## gas-phase reaction Al(CH3)3 + SiF(OSiH3)3 → Al(CH3)2F + Si(CH3)(OSiH3)3, second reactant: a molecular model of a fluoride; surface modeled: silica
r2SCAN-D4//ωB97X-D3(BJ) results
remark: not checked against measurements
enthalpy of the singlet transition state relative to the separated reactants at 298 K: 33.7 kJ/mol

## OH-terminated amorphous Ta2O5 (4.7 OH nm⁻²), reaction O-H* + MoCl5 → O-MoCl4* + HCl at a full inhibitor layer of (dimethylamino)trimethylsilane (bound by SiMe3(NMe2) + H* → SiC3H9* + C2H7N; 3.9 per nm²), less one molecule per cell,, 1.27 nm² surface unit cell
optB88-vdW//r2SCAN+rVV10 results
remark: not checked against measurements; a product has no bond to the surface, and might desorb; a surface atom is drawn up, over an unknown barrier; one patch of a glass that a learned potential made; the slab has a lower form
energy of the separated products relative to the separated reactants: 0.70 eV

## amorphous Ta2O5 with one added Al atom, defect charge +3, ensemble average over cells
HSE06 on r2SCAN geometries results
remark: not checked against measurements; a learned potential made the glass; a lower path may be missing
diffusion barrier for 10 Å of travel starting at the global-minimum site: 2.78 eV

## As-doped 4H-SiC (P6₃mc, 1.3×10²¹ cm⁻³, 2.78% of C sites substituted), neutral impurity under periodic boundary conditions, hexagonal-layer site surrounded by 4 Si, site-symmetry group 3m, cell held at the undoped r2SCAN lattice, without spin-orbit coupling
TASK on r2SCAN geometries results
remark: the same calculation in HSE06 missed its lab check; another form is close in energy, and other methods may prefer it
computed doped-minus-undoped band gap difference using the host-like band edges: -0.270 eV

## gaseous SeBr3⁺, singlet, cation of: selenium tribromide
ωB97X-D3(BJ) results
harmonic wavenumber of normal mode 1 of 6 in order of increasing frequency: 104 cm⁻¹
harmonic wavenumber of normal mode 2 of 6 in order of increasing frequency: 104 cm⁻¹
harmonic wavenumber of normal mode 3 of 6 in order of increasing frequency: 140 cm⁻¹
harmonic wavenumber of normal mode 4 of 6 in order of increasing frequency: 322 cm⁻¹
harmonic wavenumber of normal mode 5 of 6 in order of increasing frequency: 339 cm⁻¹
harmonic wavenumber of normal mode 6 of 6 in order of increasing frequency: 339 cm⁻¹

## monoclinic zirconium(IV) oxide [P21/c], Sn at the Zr position, charge +1, spin 1/2, about C1 symmetry, nucleus: O with 2 Zr at 2.07 to 2.10 Å and 1 Sn at 2.11 Å, 2.71 Å from the atom with the most spin
r2SCAN on HSE06 geometries results
CQ(¹⁷O): -1.34 MHz
integrated spin magnetization in the atom's Voronoi volume: 0.063 electrons

## dissociation of SbCl2 into SbCl and Cl in the gas phase
r2SCAN-D4//ωB97X-D3(BJ) results
remark: not checked against measurements
bond dissociation energy at 0 K: 3.27 eV

## Sn_Si substitutional defect at the (110) twin boundary in MnP-type NiSi, 1 solute atom per 0.68 nm²
GGA-PBEsol results
remark: not checked against measurements; the fracture surfaces are metastable
ΔW_sep per solute atom (Rice-Wang), solute at the most stable site of either fracture surface, negative for embrittlement: -1.59 eV

## amorphous MoO3 with 4.1 OH/nm² (model of the native oxide on Mo), MoCl5 adsorbed on a full inhibitor layer of ethanol (bound by EtOH + OH* → C2H5O* + H2O; 3.4 per nm²), A = 1.46 nm², P = 10 Pa
transition-state theory on optB88-vdW//r2SCAN+rVV10 results
remark: not checked against measurements; one patch of a glass that a learned potential made; with estimated vibrations
log10(θ) at adsorption-desorption equilibrium for the intact molecule, 400 °C, reactions ignored: -2.7

## wurtzite zinc monoxide, Mg–Li defect pair (Mg_Zn–Li_i), charge +1, atom: O with 1 Li at 1.93 Å, 1 Mg at 2.00 Å and 3 Zn at 2.03 to 2.06 Å, 1.9 Å from the defect
PBEsol ΔSCF on r2SCAN geometries results
remark: such values missed their lab check
O 1s core-level shift (CLS) referenced to the ideal bulk crystal: 0.48 eV

## gaseous InH2, name: indium dihydride
ωB97X-D3(BJ) results
zero-point energy: 0.251 eV

## gaseous ZnFI⁻, doublet, anion of: fluoroiodozinc
ωB97X-D3(BJ) results
zero-point energy: 0.048 eV